DFT results

Ba<sub>2</sub>Mg<sub>2</sub>ScBi<sub>4</sub>(001) slab (No. 12), 14.4 Å slab / HSE06 / computed energy band gap: 0.00 eV
NbOBr2 (P-1) / TM / CBM effective mass: 0.84 m_0
CdInGaSiAs<sub>4</sub> (No. 82) / vdW-DF3-opt2 / ΔH<sub>f</sub>: -0.16 eV atom⁻¹
Si<sub>11</sub>C (No. 25), neutral silicon vacancy (VSi) (site 7 of 7), supercell of 48 atoms / r2SCAN (remark: doubtful: the moment doesn't fit the electron count, so bands are partly filled on this k-mesh) / total spin moment per cell: 1.778 μB / maximum site-projected spin moment: 0.368 μB
In<sub>2</sub>AsSb (No. 122) / PET-OMAD-S (machine-learned potential) / polycrystalline shear modulus in the Voigt-Reuss-Hill approximation: 21.90 GPa / isotropic Young's modulus in the Voigt–Reuss–Hill (VRH) scheme: 56.81 GPa / c<sub>11</sub>: 65.22 GPa / c<sub>12</sub>: 37.67 GPa / c<sub>13</sub>: 37.25 GPa / c<sub>33</sub>: 65.09 GPa
PdCu<sub>2</sub>Se<sub>4</sub> (No. 74), neutral selenium vacancy (VSe) (next to 2 Cu and 2 Pd), supercell of 28 atoms / HSEsol / density of states within about 0.4 eV of the Fermi energy: 0.415 states/eV per atom
PtPd2Ag6 (C2/m), (100) surface, 16.9 Å film / PBEsol / work function Φ: 4.48 eV
TiAl<sub>2</sub>(010) slab (No. 59), 7.5 Å slab / SevenNet-0 (machine-learned potential) / surface energy per unit area: 1.17 J/m^2